When interstitial H (charge 0; as H on metal; nearest metals Zn at 1.9 Å, In at 2.7 Å, Ga at 2.9 Å, Ga at 3.2 Å and In at 3.2 Å) in amorphous InGaZnO₄ (a-InGaZnO₄) is calculated with HSE06 on r2SCAN geometries (remark: not checked against measurements; a learned potential made the glass; the structure isn't a minimum in HSE06; this form is never the stable one in HSE06), the standard deviation of the whole ESR pattern from In, Ga and H hyperfine splittings is 22.0 mT, the standard deviation of the whole ESR pattern from In, Ga and H hyperfine splittings (without the nucleus that adds most) is 7.7 mT and the participation ratio of the spin (as a share of a cell of about 170 atoms) is 0.022.